Task: estimate the ωB97M-V//r2SCAN+rVV10 result for B₂H₆ on hydroxyl-covered wurtzite ZnO(0001), bridging OH density 5.6 nm⁻² (coverage 0.92 per nm², intact) (remark: not checked against measurements; the slab has an unscreened polarization field; at best metastable, as a reacted form is lower in r2SCAN+rVV10).
Answer: binding energy to the surface (negative if bound) -0.41 eV

Task: estimate the optB88-vdW//rev-vdW-DF2 result for the reaction NiCp(NO)* → Ni(NO)* + (Cp)* on Ni-terminated δ-Ni2Si(100) (axes b < a < c) precovered with 7.6 H per nm² (1.05 nm² cell) (remark: the same calculation in rev-vdW-DF2 missed its lab check on clean surfaces' barriers; the layer rearranges into a higher form than its reference, and a lower one may exist; the barrier may be too high, as the path starts above the reactants' lowest state).
Answer: E_a from the adsorbed reactant 1.58 eV

Task: estimate the r2SCAN on HSE06 geometries result for the B_Si-B_Si associate in 3C-SiC (3C polytype, charge -1, spin 1/2, about Cs symmetry, nucleus: B with 4 C at 1.67 to 1.79 Å, part of the defect, 1.67 Å from the atom with the most spin).
Answer: boron-11 quadrupole coupling constant (QCC) -0.58 MHz and Voronoi spin population of the atom -0.011 electrons

Task: estimate the HSE06 result for O_i near the SiO₂/Si-strained Si₀.₅Ge₀.₅(001) interface (0.9 Å into the Si0.5Ge0.5 from interface 2, bonded to 1 Ge + 1 Si at charge 0, bonded to 2 Si at charge -2) (remark: one site in one model).
Answer: net spin magnetic moment in charge state 0 0.00 Bohr magnetons, nearest-neighbor distance of the O atom, to Si, charge state 0 1.596 Å and Q(O) from IAO analysis, charge state 0 -0.88 e